Calculated properties

Crystal & Symmetry & Case & Theory & Remark & Result & observed \\
\hline
ordered NaTa$_{0.5}$Nb$_{0.5}$O$_{3}$ & #146 & - & DFT (PBE) & - & Hill shear modulus 38.58 GPa; Young's modulus (Voigt–Reuss–Hill average) 99.51 GPa; C$_{11}$ 199.6 GPa; C$_{12}$ 95.64 GPa; C$_{13}$ 26.85 GPa; C$_{33}$ 93.38 GPa & - \\
MgGeSi$_{2}$O$_{6}$ & #146 & two-dimensional (2D) nanosheet, 1-layer-thick film & DFT-LDA & - & average electron effective mass 1.12 m_e & - \\
CoPtAl$_{2}$ & #4 & (001) face, 14.2 Å thick & DFT (PBEsol) & - & avg. NN distance r$_{NN}$ 2.420 Å; slab thickness d between the centres of the outermost atoms 13.06 Å; closest atom–atom distance 2.384 Å & - \\
Bi2SSeTe & R3m, No. 160 & two-dimensional (2D) nanosheet, thickness 1 layer & r2SCAN+D3(BJ)+SOC & doubtful: it includes the strain energy of another functional's geometry & heat of formation -0.18 eV per atom & - \\
Mg$_{3}$Zn$_{2}$HgO$_{6}$ & #5 & (100) face, 4.9 Å thick & r2SCAN+SOC & - & IP 5.96 eV & - \\
HfZrN2 & C2/m & (010) surface, 4.8 Å film & DFT (PBE) & - & electronic DOS in a window of about ±0.2 eV centered on the Fermi energy 0.613 states/eV per atom & - \\
ordered ZnS$_{0.5}$Se$_{0.5}$ & #156 & (11$\bar{2}$0) face, 7.9 Å thick & DFT-LDA & - & calculated minimum direct energy gap 2.439 eV & - \\
ordered PbSe$_{0.6}$Te$_{0.4}$ & #12 & - & vdW-DF & - & calculated minimum direct energy gap 0.657 eV & - \\
face-centered cubic Al & - & neutral N interstitial, 27-site supercell & DFT (r2SCAN) & doubtful & electronic DOS in a window of about ±0.4 eV centered on the Fermi energy 0.344 states/eV per atom & - \\
RuNiSi$_{4}$ & - & (101) slab, slab thickness ca. 13 Å, Miller indices {111} in the underlying cubic lattice, Ge substitution at the outermost Si positions & DFT (PBEsol) & - & avg. NN distance r$_{NN}$ 2.314 Å; thickness excluding van der Waals radii 11.13 Å; first-neighbor distance from a substitutional site to the film's host atoms 2.322 Å & - \\
ordered Ga$_{0.6}$Al$_{0.4}$As$_{0.8}$Sb$_{0.2}$ & #44 & - & DFT (PBE) & - & cell volume per atom 24.9 Å^3/atom & - \\
TiCrC$_{2}$ & #166 & (11$\bar{2}$0) face, 5.9 Å thick & optB86b-vdW & doubtful: it includes the strain energy of another functional's geometry & surface formation energy 3.19 J m-2 & - \\
ordered W$_{0.5}$Mo$_{0.5}$STe & #187 & Te-site P, 1-in-8 replacement & DFT-LDA & doubtful: it includes the strain energy of another functional's geometry & substitutional energy -0.08 eV & - \\
CdZnSe2 & P3m1 & - & DFT-LDA & - & a-axis lattice constant 4.073 Å; cell parameter along the c axis 6.751 Å & - \\
MgCd$_{4}$ZnS$_{6}$ & #156 & neutral Cu interstitial, 36-site supercell & DFT (r2SCAN) & - & maximum host-atom displacement 0.190 Å & - \\
MnNi2Si & Fm-3m & - & DFT (PBE) & - & electronic DOS in a window of about ±0.2 eV centered on the Fermi energy 0.682 states/eV per atom; average v$_{F}$ 3.959 10⁵ m/s; spin polarization near the Fermi level -28.84 %; maximum spin magnetic moment on a single atom 3.316 μB & - \\
W3MoSTe7 & Pm & sheet, 2 layers & PBE+D3(BJ) & doubtful & work function 4.38 eV & - \\
Ti$_{3}$CrN$_{4}$ & #123 & N-site C (next to 6 Ti), 1-in-16 replacement & PET-OMat-S (machine-learned potential) & - & substitutional energy 1.64 eV & - \\
Ta$_{2}$Nb$_{2}$C$_{3}$ & #160 & - & DFT (PBEsol) & - & lowest ω$_{opt}$(Γ) (< 0 if imaginary) 74.49 cm^-1 & - \\
V$_{2}$TaMoC$_{4}$ & #12 & - & DFT (PBEsol) & - & heat of formation -0.41 eV per atom & - \\
Na$_{2}$CdSnS$_{4}$ & #121 & (001) face, 9.9 Å thick & DFT (PBE) & doubtful: it includes the strain energy of another functional's geometry & surface formation energy 0.70 J m-2 & - \\
ordered HfSe$_{1.5}$Te$_{0.5}$ & #156 & - & TPSS & - & electronic DOS in a window of about ±0.4 eV centered on the Fermi energy 0.168 states/eV per atom & - \\
rosiaite-type SrSb$_{2}$O$_{6}$ & - & (11$\bar{2}$0) face, 5.4 Å thick & PET-OMat-S (machine-learned potential) & - & surface formation energy 0.97 J m-2 & - \\
ordered AlP$_{0.2}$As$_{0.8}$ & #160 & (11$\bar{2}$0) face, 6.0 Å thick & MACE-MPA-0 (machine-learned potential) & - & surface formation energy 0.67 J m-2 & - \\
BN & P-6m2 & sheet, 2 layers & DFT-LDA & doubtful & electron affinity χ 1.95 eV & BN (cubic, F-43m): electron affinity = -0.3 eV \\
Nb2ZrTiO8 & I-42m & - & DFT (PBE) & doubtful & electronic DOS in a window of about ±0.4 eV centered on the Fermi energy 0.563 states/eV per atom & - \\
Cd2SSe & P3m1 & (11-20) surface, 8.4 Å film & HSE06@PBE & - & calculated minimum direct energy gap 2.575 eV & - \\
SiC$_{2}$ & #164 & (11$\bar{2}$0) face, 5.8 Å thick & DFT (PBEsol) & - & avg. NN distance r$_{NN}$ 1.572 Å; slab thickness d between the centres of the outermost atoms 4.437 Å; closest atom–atom distance 1.426 Å & - \\
quartz-type GaAsO$_{4}$ & - & - & DFT (PBEsol) & - & ω$_{max}$(Γ) of the simulation cell 921.7 cm^-1 & - \\
BiSbSeTe$_{2}$ & #160 & neutral Sb on the Bi site, in-plane strain: +2.4% biaxial, plane: (0001), cell size: 35 atoms, μ$_{i}$ = μ$_{i}$(pure element) & MACE-MPA-0+D3(BJ) (machine-learned potential) & - & ΔE$_{f}$ 0.33 eV & - \\
LiH & #225 & Li-site Ni, with 6.25% nickel & DFT (r2SCAN) & - & average of the 6 shortest interatomic distances from the doping site 1.801 Å & - \\
Ag$_{2}$S & #63 & (010) face, 13.9 Å thick & vdW-DF-cx & - & electron affinity χ 4.64 eV & Ag2S (P21/c): electron affinity = 3.66 eV \\